tetragonal TiAl3 (I4/mmm), solute Cu atoms, rich limits from the elemental reference phases or the onset of spontaneous vacancy formation, neglecting secondary compound phases by optB86b-vdW on r2SCAN geometries (remark: the same calculation in r2SCAN missed its lab check; this route is in doubt) => Q (V_Al mechanism, equilibrium, Ti-rich, from the most stable site) 2.91 eV, Q (V_Al mechanism, equilibrium, Al-rich, from the most stable site) 3.80 eV